Simulation summary

Calculations on LiSc2InS4 [R-3m] with TASK yield a calculated excess of the least direct gap over the band gap in TASK of 0.83 eV.
Calculations on Na6BaSn2O6 [R-3] with TASK yield a calculated excess of the least direct gap over the band gap in TASK of 0.00 eV.
Calculations on AlAsO4 (aluminium arsenate) [Cmmm] with TASK yield a calculated excess of the least direct gap over the band gap in TASK of 0.00 eV.
With TASK, we obtain for Pt2KS3 [R-3m] a calculated excess of the least direct gap over the band gap in TASK of 0.00 eV.
With TASK, we obtain for Ga4Cd2SiP4S4 [P-4] a calculated excess of the least direct gap over the band gap in TASK of 0.02 eV.
Calculations on ScLuBr4Cl2 [C2/m] with TASK yield a calculated excess of the least direct gap over the band gap in TASK of 0.00 eV.
With TASK, we obtain for ZnSi4C4 [P-3m1] a calculated excess of the least direct gap over the band gap in TASK of 2.24 eV.
Calculations on Al6GaSb7 [P63] with TASK yield a calculated excess of the least direct gap over the band gap in TASK of 0.00 eV.
With TASK, we obtain for InZnHgAgSeS3 [P2221] a calculated excess of the least direct gap over the band gap in TASK of 0.00 eV.
With TASK, we obtain for SnCaSr2BaSeS4 [P1] a calculated excess of the least direct gap over the band gap in TASK of 0.02 eV.
Calculations on ScAlO3 (scandium aluminate) [C2/m] with TASK yield a calculated excess of the least direct gap over the band gap in TASK of 0.19 eV.
Calculations on BAs [P63mc] with TASK yield a calculated excess of the least direct gap over the band gap in TASK of 1.21 eV.